r2SCAN predicts that Fe12As5 (R32) has a calculated band gap of 0.00 eV.
r2SCAN0 gives triclinic Ba7Sr8MgO32 (P1) a calculated band gap of 6.16 eV.
r2SCAN+rVV10 gives monoclinic In5TlSe7 (P21/m) a calculated band gap of 0.47 eV.
DD-r2SCANH with spin-orbit coupling predicts that monoclinic ordered AgTe0.5S1.5 (Cc) has a calculated band gap of 1.94 eV.
DD-RSH-CAM with spin-orbit coupling gives monoclinic Cd2SiP4O14 (C2/c) a calculated band gap of 8.98 eV.
HSE06 predicts that ZnInON (Pca21) has a calculated band gap of 1.34 eV.
DD-r2SCANH with spin-orbit coupling gives monoclinic MgPb2Sr3O8 (Pm) a calculated band gap of 3.34 eV.
DD-RSH-CAM with spin-orbit coupling gives cubic Ti2In2O7 (Fd-3m) a calculated band gap of 2.65 eV.